DFT results

Al<sub>4</sub>NiPtCu<sub>2</sub> (space group #74) was studied in MACE-MPA-0 (machine-learned potential), where its bulk modulus B<sub>0</sub> equals 148 GPa.

PtCo (space group #62) was studied in DFT-HSE06, where its bulk modulus B<sub>0</sub> equals 168 GPa.